First-principles data

TiNbMo₂O₆ (space group R3), same cell size and shape as TiVMo₂O₆ | LDA | net spin moment 0.03 μB per atom
Zr₂NbMo₃ (space group R3̄m) | PBEsol | volume 18.2 Å³/atom
Al₃S₄ (space group Fd3̄m) | MACE-MPA-0 (machine-learned potential) (remark: without LO-TO splitting) | highest optical phonon frequency at Γ 370 1/cm
rutile MgF₂, +3% (110) biaxial strain | PBEsol | ΔE vs. the undeformed cell 13.96 meV atom⁻¹ | average of the two in-plane principal stresses (tension taken as positive) 6.376 GPa
Ni₂CuIn₂ (space group P3m1) | r2SCAN-L | near-Fermi-level density of states (DOS, window half-width ≈ 0.2 eV) 0.582 states/eV per atom
ordered Zn₀.₅Cd₀.₅GePAs (space group C2), +4.5% shear deformation between [010] and [100] | PBEsol (remark: doubtful: the gap is so narrow that the bands may be inverted) | direction-averaged hole mass mh (harmonic mean) 0.089 m₀
MgMnSe₂ (space group P4̄m2) | LDA (remark: doubtful: it includes the strain energy of another functional's geometry) | heat of formation -0.57 eV atom⁻¹
HfCo₂P₂ (space group I4/mmm) | HSE06 | computed E_gap 0.00 eV